Compound & Symmetry & Case & Theory & Remark & Result \\
\hline
Zr$_3$Ir$_2$NiZnAl$_2$ & No. 8 & Hf substituting for Zr (site 1 of 2), substituted fraction x = 1/9 & MS-B86bl & doubtful: it includes the strain energy of another functional's geometry & energy of substitution 0.02 eV \\
Bi$_3$Sb$_3$Se$_4$S$_2$Te$_3$ & No. 1 & - & r²SCAN & - & conduction-band effective mass 0.15 m₀ \\
BaCa$_2$Zn$_2$Ga$_2$ & No. 166 & (11$\bar{2}$0) surface, film thickness 11.4 Å & GGA-PBEsol & - & DOS within ~0.2 eV of E$_F$ 0.613 states/eV per atom \\
FeGa$_5$ & No. 140 & Si substituting for Ga (2-fold site), substituted fraction x = 1/20 & r²SCAN & doubtful & net spin magnetic moment per cell 4.291 μB \\